At the RPBE-D3//r2SCAN+rVV10 level, W(CO)6 adsorbed on amorphous SiO2 with 4.1 Si-CH3 per nm² (coverage 0.69 per nm², intact) (remark: not checked against measurements; one small patch, and a learned potential made the glass) shows a ΔE_ads (negative means binding) of -0.58 eV. According to HSE06-D3//r2SCAN+rVV10, N2O on hydroxylated α-Al2O3(0001) with 15.3 bridging OH per nm² (molecular adsorption, coverage 0.73 nm⁻²) (remark: not checked against measurements) has a ΔE_ads (negative means binding) of -0.34 eV. At the r2SCAN+rVV10 level, hexafluoroacetylacetone (enol) adsorbed on Si(100)-(2×1), with one Cl on each dimer atom (coverage 0.85 per nm², intact) (remark: not checked against measurements) shows a ΔE_ads (negative means binding) of -0.42 eV. According to HSE06-D3//r2SCAN+rVV10, H2O2/hydroxylated m-HfO2(-111), OH density 2.3 nm⁻² terminal and 2.3 nm⁻² bridging (molecular adsorption, coverage 0.76 nm⁻²) (remark: not checked against measurements) has a ΔE_ads (negative means binding) of -1.45 eV.